DFT results

AlB$_{3}$P$_{2}$Sb$_{2}$ (Cmm2), external pressure of 3 GPa by DFT-PBEsol -> average DOS within approximately ±0.2 eV of the Fermi level 0.061 states/eV per atom
ZrIrZnIn (F$\bar{4}$3m) by WC -> average DOS within approximately ±0.2 eV of the Fermi level 0.243 states/eV per atom, ⟨v$_{F}$⟩ 2.760 10⁵ m/s
rock-salt niobium monocarbide, +2% biaxial (110) strain at constant perpendicular cell length by DFT (LDA) -> average DOS within approximately ±0.2 eV of the Fermi level 0.381 states/eV per atom, ⟨v$_{F}$⟩ 7.742 10⁵ m/s, orientationally averaged unscreened plasma frequency 7.221 eV, mean ρ$_{0}$ × λ over crystal directions 7.422 10⁻¹⁶ Ω m², energy relative to the unstrained structure 20.52 meV atom⁻¹, mean in-plane normal stress in the tension-positive convention 14.31 GPa
BeZnPb2As4 (I-42m) by DFT-r2SCAN -> average DOS within approximately ±0.2 eV of the Fermi level 0.051 states/eV per atom
MgZr (P4/nmm) by SCAN+rVV10 -> average DOS within approximately ±0.2 eV of the Fermi level 0.601 states/eV per atom, ⟨v$_{F}$⟩ 4.450 10⁵ m/s
TaPtSi (P6$_{3}$mc) by optB88-vdW -> average DOS within approximately ±0.2 eV of the Fermi level 0.657 states/eV per atom
WRu$_{2}$Ag (Cmcm) by DFT (LDA) -> average DOS within approximately ±0.2 eV of the Fermi level 1.032 states/eV per atom
3R-niobium diselenide, ε$_{biax}$ = -1% in the (0001) plane by rVV10 -> average DOS within approximately ±0.2 eV of the Fermi level 0.962 states/eV per atom, ⟨v$_{F}$⟩ 2.291 10⁵ m/s, energy relative to the unstrained structure 2.432 meV atom⁻¹, mean in-plane normal stress in the tension-positive convention -1.781 GPa
Zn$_{4}$Cu$_{2}$Ga (I4/mmm), same cell size and shape as Au$_{4}$Cu$_{2}$Ga by DFT-HSE06 -> average DOS within approximately ±0.2 eV of the Fermi level 0.244 states/eV per atom
ZrPd$_{3}$Au$_{2}$ (Cmmm) by LAK -> average DOS within approximately ±0.2 eV of the Fermi level 0.325 states/eV per atom
MnRh$_{2}$Al$_{3}$ (P4/mmm), same cell size and shape as MnCo$_{2}$Al$_{3}$ by DFT-r2SCAN -> average DOS within approximately ±0.2 eV of the Fermi level 0.330 states/eV per atom, degree of spin polarisation around E$_{F}$ -16.05 %, largest local spin magnetic moment μ$_{spin}$ 2.109 Bohr magnetons
Ti$_{3}$Se$_{4}$Te$_{2}$ (P3m1), same cell size and shape as Hf$_{3}$Se$_{4}$Te$_{2}$ by r2SCAN+rVV10 (remark: doubtful: the average over energy may be far from the value at the Fermi level itself, and can even change the other way) -> average DOS within approximately ±0.2 eV of the Fermi level 0.358 states/eV per atom